| Formula | Space group | System | Theory | Remark | Result |
|---|---|---|---|---|---|
| Rh(EtCp)(chd) adsorbed on Rh(100) | - | chd: 1,3-cyclohexadiene | rev-vdW-DF2 | this method missed its lab check | E_ad (negative = bound) -1.87 eV; formation energy (reference species: Rh(s), CH4(g), H2(g)) 11.85 eV |
| amorphous mixed oxide of indium, gallium and zinc in the atomic proportions 1:3:6 | - | O atom (bonded to 1 In, 1 Ga and 1 Zn at 1.77 to 2.18 Å), defect-free, quenched sample 6 | r²SCAN with semicore states | such values missed their lab check; a learned potential made the glass | ¹⁷O C_Q 4.79 MHz |
| monoclinic (P21/c) Hf0.5Zr0.5O2 with Zn on 6.25% of the cation sites and W on 6.25% of the cation sites | - | stress-free, one quasi-random Hf14Zr14Zn2W2O64 cell | r²SCAN+rVV10 | - | unit-cell angle β 99.1 degrees; cell volume normalized per cation site 34.30 Å³ |
| Mo(100) slab with a single Hf-for-Mo substitution at 3.0 Å depth | - | - | BEEF-vdW on rescaled rev-vdW-DF2 geometries | the same calculation in rev-vdW-DF2 missed its lab check on pure metals | Hf_Mo defect formation energy with chemical potentials from solid Hf and solid Mo -0.47 eV; E_seg (vs. equivalent site 4.6 Å deep, negative when this site is preferred) -0.41 eV |
| MgZnO2 | Pmc2_1, orthorhombic | fluorine interstitial defect, an ordered alloy | r²SCAN with HSE06 band edges | a lower state may be missing; the guest may have taken a host atom's site | upper limit of the stable charge-state range 1 e |
| unfunctionalized (0001) face of hexagonal La2O3 | - | surface O atom (bonded to 3 La, and to N of the adsorbate; 0.6 Å above the adsorbate-free surface's top heavy atom) beside reacted NF3 (split into NO (with O from the slab, on La and O) and 3 × F (on La)), coverage 0.83 per nm² | r²SCAN+rVV10 | other products may be lower | d_min(O–La) 2.49 angstrom; longest O–La bond 2.72 angstrom; distance from surface O to the bonded N atom of the adsorbate 1.36 angstrom |
| the reaction Ni(PF3)4(g) + 1/2 Si2H6(g) → NiSi(s) + 4 PF3(g) + 3/2 H2(g) | - | - | rev-vdW-DF2 | this method missed its lab check, putting depositions too far uphill | ΔG at 200 °C with each gas at 1 bar -2.41 eV; ΔG at 300 °C with each gas at 1 bar -2.98 eV; ΔG at 400 °C with each gas at 1 bar -3.55 eV |
| tin substituting for indium near the interface of amorphous HfO2 on amorphous In3GaZn2O8 | - | 2.4 Å into the amorphous In3GaZn2O8 from interface 2, at a site bonded to 6 O | hybrid DFT (HSE06) | one site in one model; shallow levels aren't counted | only stable charge state within the gap of amorphous In3GaZn2O8 1 e |
| PZT 50/50 (Pb2ZrTiO6) | R3m, rhombohedral | iron interstitial defect | DD-RSH-CAM | - | Fe–O nearest-neighbour bond length for charge +6 1.80 angstrom; Fe–O nearest-neighbour bond length for charge +5 1.79 angstrom; Fe–O nearest-neighbour bond length for charge +3 1.91 angstrom; Fe–O nearest-neighbour bond length for charge +2 2.01 angstrom; Fe–O nearest-neighbour bond length for charge 0 1.95 angstrom |
| amorphous In-Ga mixed oxide with a molar In-to-Ga ratio of 1:5 | - | O atom (bonded to 3 Ga; 1.81 Å from the defect) at interstitial H (charge -1; as a hydroxyl; nearest metals Ga at 2.4 Å, Ga at 2.5 Å, Ga at 2.5 Å, Ga at 2.7 Å and Ga at 2.8 Å) | HSE06 on r²SCAN geometries | such values missed their lab check; a learned potential made the glass; metals trap two of the electrons, and in HSE06 such forms are almost never as stable as charge +1 | ¹⁷O C_Q -2.79 MHz |
| amorphous ZrSiO4 | - | one H2 molecule, at one cell's lowest site, centred 2.81 Å from the nearest atom of the undisturbed glass, closest contact H to O 2.61 Å | r²SCAN on r²SCAN+rVV10 geometries | not checked against measurements; a learned potential made the glass | gas insertion energy E_ins (w.r.t. the free gas, negative for binding) -0.03 eV |
| the aqueous cleavage of the Si-N bond of Si(NH2)3-NH2 (a cluster model of silicon nitride) by water (helped by H3PO4) | - | 3 further explicit waters, etchant at 1 mol/L, associative path | r²SCAN-D4/SMD//B3LYP-D4 | this method missed its lab check | free energy of the adduct INT4 relative to the isolated reactants at 25 °C -85.4 kJ/mol |